Simulation summary

amorphous InGaZnO$_4$, O atom (neighbours Ga at 1.82 Å (which has 3 O), Ga at 1.85 Å (4 O), Zn at 1.97 Å (4 O); 2.85 Å from the defect) at an O vacancy (charge +1; the missing O was bonded to 1 In, 1 Ga and 1 Zn; nearest metals Ga at 1.7 Å, Zn at 2.1 Å, In at 2.4 Å, Zn at 3.0 Å and Ga at 3.5 Å) by LAK on r²SCAN geometries (remark: a learned potential made the glass; this form is never the stable one in HSE06) -> atomic s spin population ρ$_s$ in the PAW sphere 0.005 electrons, α minus β p-electron population in the atom's PAW sphere 0.051 electrons